Formula & Theory & Remark & Result \\
\hline
ScB2(10-11) covered by TaN(10-11) (P-62m) & r2SCAN+rVV10 & - & work per unit area to separate the interface into two free surfaces 3.24 J m⁻²; closest atomic contact across the interface 1.51 Å; ΔΦ (film relative to the substrate) 0.267 eV \\
ScAlN2(010) [wurtzite (10-10)] covered by SnO2(100) & r2SCAN+rVV10 & - & work per unit area to separate the interface into two free surfaces 3.08 J m⁻²; closest atomic contact across the interface 2.16 Å; potential step due to the interface dipole 3.20 eV \\
P-43m Cu3TaS4(110) on F-43m GaAs(110) & r2SCAN+rVV10 & - & work per unit area to separate the interface into two free surfaces 0.804 J m⁻²; closest atomic contact across the interface 2.30 Å; potential step due to the interface dipole -0.320 eV \\
t-ZrO2(001) covered by YN(100) & r2SCAN+rVV10 & - & work per unit area to separate the interface into two free surfaces 1.79 J m⁻²; closest atomic contact across the interface 2.19 Å; potential step due to the interface dipole -1.92 eV \\
Rb2S(111) covered by K2S(111) & r2SCAN+rVV10 & - & work per unit area to separate the interface into two free surfaces 0.495 J m⁻²; closest atomic contact across the interface 3.20 Å; potential step due to the interface dipole 0.767 eV \\
NiSi2(111) covered by Mg(0001) & r2SCAN+rVV10 & - & work per unit area to separate the interface into two free surfaces 1.68 J m⁻²; closest atomic contact across the interface 2.57 Å; ΔΦ (film relative to the substrate) -0.785 eV \\
Pt(001) on La-ended La2SiO5(010) (X1 oxyorthosilicate structure) & r2SCAN+rVV10 & this method failed a lab check: a work of adhesion's change between two substrates & reversible work per unit area to separate the interface into two free surfaces 1.22 J m⁻²; adhesion energy Wad (capped at twice the metal's surface energy) 1.22 J m⁻²; Young's contact angle 121 deg \\
NbFeSb(110) covered by BaMg2Bi2(0001) & r2SCAN+rVV10 & - & work per unit area to separate the interface into two free surfaces 1.51 J m⁻²; closest atomic contact across the interface 2.53 Å; potential step due to the interface dipole -0.729 eV \\